1. ordered Sc0.5In0.5N (R3m, no. 160), Si_N (site 1 of 8), sublattice concentration 1/24: PBEsol (remark: doubtful) net μ_spin per cell 0.170 μB, maximum spin magnetic moment on a single atom 0.042 μB
2. ordered Mg1.5Zn1.5Ga (Cmcm, no. 63), (010) surface, t_film = 10.2 Å: WC (remark: doubtful: it includes the strain energy of another functional's geometry) γ_surf 0.98 J m⁻²
3. Cs2PdTeSe (Pmc21, no. 26): r2SCAN hole effective mass (harmonic mean over directions) 1.997 m₀, isotropic shear modulus μ (Hill approximation) 7.16 GPa, Hill-averaged Young's modulus 19.58 GPa, Poisson's ratio (Voigt–Reuss–Hill average) 0.368, polycrystalline longitudinal elastic wave velocity vl 2.519 km s⁻¹, isotropic aggregate VS 1.151 km s⁻¹
4. Fe5AgPt3Ni (Pmm2, no. 25): PBEsol ΔEf -0.04 eV/atom
5. BaSrZnAl (R3m, no. 160): r2SCAN mean density of states in a window of roughly ±0.4 eV centred on EF 0.890 states/eV per atom
6. SrPb2Te3 (P-3m1): MACE-MPA-0 (machine-learned potential) ΔEf -0.86 eV/atom
7. CoPt2Ni (Pmm2): r2SCAN lattice parameter a 2.668 Å, b lattice parameter 3.731 Å, unit-cell parameter c 5.338 Å
8. MgHfZn2 (Fm-3m, no. 225), In_Zn, sublattice concentration 1/16: r2SCAN mean density of states in a window of roughly ±0.4 eV centred on EF 0.347 states/eV per atom
9. hexagonal Ni3N, (11-20) surface, t_film = 4.5 Å: r2SCAN average nearest-neighbour interatomic distance 1.812 Å, film thickness measured between the outermost atomic centers 3.401 Å, min. internuclear distance 1.770 Å
10. IrAgCu6 (P4/mmm, no. 123), neutral V_Cu (next to 2 Ag, 8 Cu and 2 Ir), 32-atom supercell, elemental reference states: r²SCAN+SOC formation energy 1.24 eV
11. SrScSb (I4/mmm): r²SCAN+rVV10 mean density of states in a window of roughly ±0.4 eV centred on EF 1.016 states/eV per atom
12. TaNb2CrN2 (P4/nmm): MACE-MPA-0 (machine-learned potential) ΔEf -0.74 eV/atom